DFT results

formula & system & functional & remark & transition level above valence band of amorphous InGaZnO4 (+3/+2) [eV] & transition level above valence band of amorphous InGaZnO4 (+2/+1) [eV] & transition level above valence band of amorphous InGaZnO4 (+1/0) [eV] \\
\hline
O vacancy with 2 of its neighboring O swapped for 2 N, near the a-SiO$_{2}$/a-InGaZnO$_{4}$ interface & in the amorphous InGaZnO$_{4}$, 0.7 Å away from interface 2 & HISS & one site in one model; its depth differs with its charge; the same calculation in HSE06 missed its lab check & 0.46 & 1.49 & 3.39 \\